Calculated properties

Calculations on a (0 0 1)-oriented CrNi2 surface (space group I4/mmm, no. 139) (film 5.3 angstroms in thickness) with DFT-r2SCAN yield an average nearest-neighbor distance ⟨dNN⟩ of 2.419 Å, a film thickness (nucleus to nucleus) of 3.394 Å and a minimum distance between any two atoms of 2.419 Å.